Simulation summary

crystal  symmetry  method  remark  result
In5Zr5Nb4N6  P3m1  DFT-r2SCAN  -  volume 15.8 Å³/atom
nickel nitrate (Ni(NO3)2)  #148  r2SCAN+U+rVV10  the magnetic order is undecided  net magnetic moment 0.22 μB/atom